Calculated properties

[PBE] TiWO5 in Amm2, -0.75% biaxial strain in the (100) plane: mean atomic volume = 13 Å3/atom
[LDA] Sr2TiSnO6 in P4/mmm: formation energy = -3.1 eV per atom
[WC] BiSb5Te9, sheet, +0.5% uniaxial strain along a shortest lattice vector: theoretical band gap = 0.7 eV
[HSE06] WMoTe4, freestanding sheet: ionization energy = 5.1 eV
[vdW-DF-cx] Ge5SiN8 in I-4 (remark: doubtful: it includes the strain energy of another functional's geometry): formation energy = -0.4 eV per atom
[PBEsol] Cs2AgBiCl6 in P4/mmm: crystal density = 4.204 g/cm3, mean NN distance = 2.830 Å, lattice parameter a = 5.350 Å, cell parameter along the c axis = 10.97 Å, average of the 6 shortest interatomic distances from the Ag site = 2.724 Å
[PBEsol] rhombohedral NaNbO3 in R3c: electron effective mass m* = 0.85 mₑ
[LDA] KRbCu2O3 in R-3m, at 3 GPa: mean atomic volume = 19 Å3/atom
[PBE] InAuS3 in C2/c, +2.4% biaxial strain in the (100) plane: harmonic mean of the directional hole effective masses = 1.426 mₑ, strain energy Es = 3.954 meV/atom, mean biaxial stress (tension positive) = 1.105 GPa
[rev-vdW-DF2] BO2N, freestanding sheet, -1% uniaxial strain in its plane, at right angles to a shortest lattice vector (remark: without LO-TO splitting): maximum zone-center phonon frequency (no LO-TO splitting) = 1279 cm^-1
[PBE] Ga2CS in R3m, -2% uniaxial strain along [0001]: ⟨ε⊥⟩ = 0.251 %
[HSE06@PBE] Ga4TeSe3 in P3m1, +1% biaxial strain in the (0001) plane: theoretical minimum vertical band gap = 0.829 eV
[PBE+U] Na2ScFeF7 in Imma: lattice parameter a = 7.467 Å, cell parameter along the b axis = 10.82 Å, cell parameter along the c axis = 7.757 Å
[PBE] Ta3Mo3C4 in P3m1, +0.8% biaxial strain in the (0001) plane: mean atomic volume = 12 Å3/atom
[optB88-vdW] InTe in R3m: Voigt–Reuss–Hill shear modulus = 11.33 GPa, Young's modulus (Voigt–Reuss–Hill average) = 28.78 GPa, elastic stiffness constant C11 = 47.96 GPa, elastic stiffness constant C12 = 14.56 GPa, elastic stiffness constant C13 = 11.09 GPa, elastic stiffness constant C33 = 26.79 GPa
[PBE] Pb2SSe in R-3m, at 1.5 GPa: minimum optical phonon frequency ω_min at the Γ point (imaginary modes negative) = 50.90 cm^-1
[PBEsol] YMnCo in Imma, +1% biaxial strain in the (001) plane: mean atomic volume = 15 Å3/atom
[PBE+U] SrGeVO4 in Pnma: maximum local spin moment = 2.700 Bohr magnetons
[GFN1-xTB (tight binding)] Ge4PbC3 in P3m1: elastic stiffness constant C33 = 251.7 GPa, elastic stiffness constant C44 = 32.95 GPa
[PBE+D3(BJ)] Sb4S3Te3 in C2/m, -1.5% biaxial strain in the (100) plane: mean atomic volume = 28 Å3/atom
[PBEsol] simple cubic As: mean Fermi speed = 16.82 10⁵ m/s
[PBE+D3(BJ)] Sn4S5Se3 in P3m1, +1.6% biaxial strain in the (0001) plane (remark: doubtful): harmonic mean of the directional hole effective masses = 0.781 mₑ
[MACE-MPA-0 (machine-learned potential)] ZrTaC2 in Pmm2: mean atomic volume = 13 Å3/atom
[PBE] Pb5Hf4ZrO15 in Cmm2, +1% biaxial strain in the (001) plane: strain energy Es = 1.947 meV/atom, mean biaxial stress (tension positive) = 2.131 GPa
[PBEsol] CaCoO3 in Pm-3m, at 4 GPa (remark: doubtful): net magnetic moment μ = 0.5 μB per atom
[PBE] TiRuBi in P-62m, at 2 GPa: density of states within about 0.2 eV of the Fermi energy = 0.877 states/eV per atom
[PBE] VNiAu in Imm2: formation energy = -0.1 eV per atom
[PBEsol] ilmenite MgSnO3: electron effective mass m* = 0.29 mₑ
[PBE] GeSi2O6 in C222: minimum optical phonon frequency ω_min at the Γ point (imaginary modes negative) = -78.18 cm^-1
[MACE-MPA-0 (machine-learned potential)] YSi2TaO8 in I-4m2: Voigt–Reuss–Hill shear modulus = 85.98 GPa, Young's modulus (Voigt–Reuss–Hill average) = 224.8 GPa, elastic stiffness constant C11 = 352.9 GPa, elastic stiffness constant C12 = 68.91 GPa, elastic stiffness constant C13 = 122.8 GPa, elastic stiffness constant C33 = 438.3 GPa
[PBEsol] Sr2HfZrO6 in P4/mmm: theoretical band gap = 3.4 eV
[PBEsol] CsCuI3 in P63/mmc: crystal density = 5.501 g/cm3, mean NN distance = 2.987 Å, lattice parameter a = 7.719 Å, cell parameter along the c axis = 6.752 Å, average of the 2 shortest interatomic distances from the I site = 2.769 Å